Simulation summary

At the HSE06 on r2SCAN geometries level, an In atom (bonded to 6 O; to 5 O without the defect; 2.88 Å from the defect) at interstitial H (charge -1; as a hydroxyl; nearest metals In at 2.6 Å, In at 2.7 Å, In at 2.7 Å, In at 2.7 Å and In at 2.9 Å) in amorphous form of In₂O₃ (remark: such values missed their lab check, which had only other elements; a learned potential made the glass; it may ionize in a larger cell; metals trap two of the electrons, and in HSE06 such forms are almost never as stable as charge +1) shows a quadrupole coupling C_Q of ¹¹⁵In of -221 MHz.

At the HSE06 on r2SCAN geometries level, an In atom (bonded to 5 O; to 6 O without the defect; 2.94 Å from the defect) at an O vacancy holding two H (charge +2; as one H on metal and a hydroxyl; the missing O was bonded to 2 In and 1 Ga; nearest metals Ga at 1.7 Å, In at 2.3 Å, In at 2.9 Å, In at 3.3 Å and Zn at 3.4 Å) in amorphous 3:1:1 indium-gallium-zinc oxide (remark: such values missed their lab check, which had only other elements; a learned potential made the glass; includes a lasting rearrangement of the glass; the sign means little, as η is near 1) shows a quadrupole coupling C_Q of ¹¹⁵In of 194 MHz.

According to r2SCAN, an In atom (bonded to 5 O at 2.01 to 2.22 Å) in amorphous 5:1:6 indium-gallium-zinc oxide (defect-free, melt-quenched sample 5) (remark: such values missed their lab check, which had only other elements; a learned potential made the glass) has a quadrupole coupling C_Q of ¹¹⁵In of 212 MHz and a field-gradient asymmetry η of 0.76.

According to r2SCAN, an In atom (with a share of the trapped electrons; neighbours O at 2.13, 2.14 and 2.15 Å; nearest metal Zn at 2.50 Å; 3.14 Å from the defect) at interstitial H (charge -1; as a hydroxyl; nearest metals Zn at 2.5 Å, Zn at 2.6 Å, Zn at 2.6 Å, Zn at 2.7 Å and In at 2.7 Å) in In-Zn-O in the amorphous phase (In:Zn at. ratio 1:5) (remark: such values missed their lab check, which had only other elements; a learned potential made the glass; it may ionize in a larger cell; metals trap two of the electrons, and in HSE06 such forms are almost never as stable as charge +1; includes a lasting rearrangement of the glass) has a quadrupole coupling C_Q of ¹¹⁵In of 338 MHz and a field-gradient asymmetry η of 0.56.

At the HSE06 on r2SCAN geometries level, an In atom (bonded to 5 O and 1 H; to 6 O without the defect; 1.88 Å from the defect) at an O vacancy holding two H (charge 0; as two H on metals; the missing O was bonded to 2 In and 2 Zn; nearest metals Zn at 2.1 Å, In at 2.3 Å, In at 2.5 Å, In at 3.0 Å and Zn at 3.3 Å) in In-Zn-O in the amorphous phase (In:Zn at. ratio 2:1) (remark: such values missed their lab check, which had only other elements; a learned potential made the glass; includes a lasting rearrangement of the glass) shows a quadrupole coupling C_Q of ¹¹⁵In of -174 MHz.

At the HSE06 on r2SCAN geometries level, an In atom (with a share of the trapped electrons; neighbours O at 2.11, 2.15, 2.15 and 2.17 Å; nearest metal In at 2.99 Å; 1.99 Å from the defect) at an O vacancy holding one H (charge -1; as H on metal; the missing O was bonded to 4 In; nearest metals In at 2.0 Å, In at 2.0 Å, In at 2.5 Å, In at 2.5 Å and Zn at 3.4 Å) in amorphous 10:1:1 indium-gallium-zinc oxide (remark: such values missed their lab check, which had only other elements; a learned potential made the glass; it may ionize in a larger cell; metals trap two of the electrons, and in HSE06 such forms are almost never as stable as charge +1) shows a quadrupole coupling C_Q of ¹¹⁵In of -189 MHz and a field-gradient asymmetry η of 0.78.

According to HSE06 on r2SCAN geometries, an In atom (bonded to 6 O at 2.09 to 2.47 Å) in amorphous 2:1:3 indium-gallium-zinc oxide (defect-free, melt-quenched sample 6) (remark: such values missed their lab check, which had only other elements; a learned potential made the glass; the sign means little, as η is near 1) has a quadrupole coupling C_Q of ¹¹⁵In of 130 MHz.

According to HSE06 on r2SCAN geometries, an In atom (bonded to 4 O; to 5 O without the defect; 3.58 Å from the defect) at interstitial H (charge -1; as H on metal; nearest metals In at 1.9 Å, In at 2.0 Å, Zn at 2.7 Å, In at 2.9 Å and In at 3.5 Å) in In-Zn-O in the amorphous phase (In:Zn at. ratio 5:1) (remark: such values missed their lab check, which had only other elements; a learned potential made the glass; usually not the lowest form at this charge; includes a lasting rearrangement of the glass) has a quadrupole coupling C_Q of ¹¹⁵In of 184 MHz.

According to HSE06 on r2SCAN geometries, an In atom (bonded to 5 O at 2.04 to 2.18 Å) in amorphous 1:4:1 indium-gallium-zinc oxide (defect-free, melt-quenched sample 7) (remark: such values missed their lab check, which had only other elements; a learned potential made the glass) has a quadrupole coupling C_Q of ¹¹⁵In of 87 MHz.

According to HSE06 on r2SCAN geometries, an In atom (bonded to 5 O at 2.08 to 2.20 Å) in In-Ga-O in the amorphous phase (In:Ga at. ratio 1:1) (defect-free, melt-quenched sample 6) (remark: such values missed their lab check, which had only other elements; a learned potential made the glass) has a quadrupole coupling C_Q of ¹¹⁵In of -134 MHz.

According to HSE06 on r2SCAN geometries, an In atom (bonded to 6 O at 2.08 to 2.36 Å) (the lower in coupling of 2 such) in In-Ga-O in the amorphous phase (In:Ga at. ratio 2:1) (defect-free, melt-quenched sample 4) (remark: such values missed their lab check, which had only other elements; a learned potential made the glass) has a quadrupole coupling C_Q of ¹¹⁵In of -169 MHz.

According to HSE06 on r2SCAN geometries, an In atom (bonded to 6 O; 3.68 Å from the defect) at an O vacancy (charge 0; the missing O was bonded to 1 In, 1 Ga and 2 Zn; nearest metals Ga at 1.6 Å, In at 1.6 Å, Zn at 2.7 Å, Zn at 2.9 Å and Ga at 3.1 Å) in amorphous 1:1:2 indium-gallium-zinc oxide (remark: such values missed their lab check, which had only other elements; a learned potential made the glass) has a quadrupole coupling C_Q of ¹¹⁵In of -176 MHz.

At the r2SCAN level, an In atom (bonded to 5 O at 2.15 to 2.22 Å) in amorphous 1:2:1 indium-gallium-zinc oxide (defect-free, melt-quenched sample 7) (remark: such values missed their lab check, which had only other elements; a learned potential made the glass) shows a quadrupole coupling C_Q of ¹¹⁵In of -161 MHz and a field-gradient asymmetry η of 0.83.

At the r2SCAN level, an In atom (with a share of the trapped electrons; neighbours O at 2.10, 2.14, 2.15 and 2.24 Å; nearest metal Zn at 2.85 Å; 4.5 Å from the defect) at interstitial H (charge -1; as a hydroxyl; nearest metals In at 2.6 Å, Zn at 2.6 Å, Zn at 2.6 Å, In at 2.7 Å and In at 2.8 Å) in amorphous 2:1:2 indium-gallium-zinc oxide (remark: such values missed their lab check, which had only other elements; a learned potential made the glass; it may ionize in a larger cell; metals trap two of the electrons, and in HSE06 such forms are almost never as stable as charge +1) shows a quadrupole coupling C_Q of ¹¹⁵In of 244 MHz and a field-gradient asymmetry η of 0.62.

According to r2SCAN, an In atom (bonded to 6 O at 2.10 to 2.48 Å) in amorphous 2:1:1 indium-gallium-zinc oxide (defect-free, melt-quenched sample 8) (remark: such values missed their lab check, which had only other elements; a learned potential made the glass) has a quadrupole coupling C_Q of ¹¹⁵In of 108 MHz and a field-gradient asymmetry η of 0.38.

According to LAK on r2SCAN geometries, an In atom (bonded to 6 O; 3.99 Å from the defect) at interstitial H (charge +1; as a hydroxyl; nearest metals Ga at 2.2 Å, Ga at 2.4 Å, Ga at 2.7 Å, Ga at 2.7 Å and Ga at 2.8 Å) in In-Ga-O in the amorphous phase (In:Ga at. ratio 1:2) (remark: such values missed their lab check, which had only other elements; a learned potential made the glass; includes a lasting rearrangement of the glass) has a quadrupole coupling C_Q of ¹¹⁵In of -270 MHz.

At the r2SCAN level, an In atom (neighbours O at 1.98, 2.09, 2.12, 2.20 and 2.29 Å; nearest metal Ga at 2.93 Å; 2.26 Å from the defect) at an O vacancy (charge +2; the missing O was bonded to 1 In, 2 Ga and 1 Zn; nearest metals In at 2.3 Å, Zn at 2.4 Å, Ga at 2.6 Å, Ga at 2.7 Å and Ga at 3.1 Å) in amorphous In-Ga-Zn oxide (In:Ga:Zn = 3:2:1) (remark: such values missed their lab check, which had only other elements; a learned potential made the glass) shows a quadrupole coupling C_Q of ¹¹⁵In of 307 MHz and a field-gradient asymmetry η of 0.58.

At the HSE06 on r2SCAN geometries level, an In atom (bonded to 5 O; 2.81 Å from the defect) at interstitial H (charge -1; as a hydroxyl; nearest metals Zn at 2.5 Å, Zn at 2.8 Å, In at 2.8 Å, In at 2.8 Å and Zn at 2.8 Å) in amorphous 5:1:3 indium-gallium-zinc oxide (remark: such values missed their lab check, which had only other elements; a learned potential made the glass; it may ionize in a larger cell; metals trap two of the electrons, and in HSE06 such forms are almost never as stable as charge +1; includes a lasting rearrangement of the glass) shows a quadrupole coupling C_Q of ¹¹⁵In of -263 MHz.

According to r2SCAN, an In atom (bonded to 6 O; 2.65 Å from the defect) at interstitial H (charge +1; as a hydroxyl; nearest metals In at 2.5 Å, In at 2.7 Å, In at 2.9 Å, In at 3.2 Å and In at 3.3 Å) in In-Ga-O in the amorphous phase (In:Ga at. ratio 3:1) (remark: such values missed their lab check, which had only other elements; a learned potential made the glass) has a quadrupole coupling C_Q of ¹¹⁵In of -168 MHz and a field-gradient asymmetry η of 0.72.

At the LAK on r2SCAN geometries level, an In atom (bonded to 5 O and 1 H; to 6 O without the defect; 2.02 Å from the defect) at an O vacancy with one H 3.6 Å away (charge -1; as H on metal; the missing O was bonded to 2 In and 1 Ga; the metals nearest to the vacant site are Zn at 1.5 Å, In at 1.9 Å, Zn at 2.1 Å, Zn at 2.6 Å and Ga at 3.0 Å) in InGaZnO₄ quenched into the amorphous state at 270 K ps⁻¹ (remark: such values missed their lab check, which had only other elements; a learned potential made the glass; metals trap two of the electrons, and in HSE06 such forms are almost never as stable as charge +1; includes a lasting rearrangement of the glass) shows a quadrupole coupling C_Q of ¹¹⁵In of 189 MHz.

At the r2SCAN level, an In atom (bonded to 6 O; 3.60 Å from the defect) at an O vacancy (charge +2; the missing O was bonded to 3 In and 1 Ga; nearest metals Ga at 2.3 Å, In at 2.6 Å, In at 2.6 Å, In at 2.6 Å and Zn at 2.7 Å) in amorphous 4:1:1 indium-gallium-zinc oxide (remark: such values missed their lab check, which had only other elements; a learned potential made the glass; the sign means little, as η is near 1) shows a quadrupole coupling C_Q of ¹¹⁵In of -254 MHz and a field-gradient asymmetry η of 1.

According to HSE06 on r2SCAN geometries, an In atom (bonded to 5 O; 3.95 Å from the defect) at interstitial H (charge +1; as a hydroxyl; nearest metals Ga at 2.3 Å, Ga at 2.5 Å, In at 2.5 Å, Ga at 2.6 Å and Ga at 3.0 Å) in In-Ga-O in the amorphous phase (In:Ga at. ratio 1:5) (remark: such values missed their lab check, which had only other elements; a learned potential made the glass) has a quadrupole coupling C_Q of ¹¹⁵In of 307 MHz.

At the LAK on r2SCAN geometries level, an In atom (bonded to 6 O; 3.44 Å from the defect) at interstitial H (charge +1; as a hydroxyl; nearest metals Zn at 2.5 Å, Zn at 2.5 Å, In at 2.6 Å, Zn at 2.9 Å and Zn at 2.9 Å) in In-Zn-O in the amorphous phase (In:Zn at. ratio 1:1) (remark: such values missed their lab check, which had only other elements; a learned potential made the glass) shows a quadrupole coupling C_Q of ¹¹⁵In of -180 MHz.

According to HSE06 on r2SCAN geometries, an In atom (bonded to 6 O; 3.52 Å from the defect) at interstitial H (charge -1; as H on metal; nearest metals In at 1.8 Å, Zn at 1.9 Å, Ga at 2.3 Å, In at 2.6 Å and In at 3.5 Å) in amorphous 2:3:1 indium-gallium-zinc oxide (remark: such values missed their lab check, which had only other elements; a learned potential made the glass; usually not the lowest form at this charge; includes a lasting rearrangement of the glass) has a quadrupole coupling C_Q of ¹¹⁵In of 259 MHz.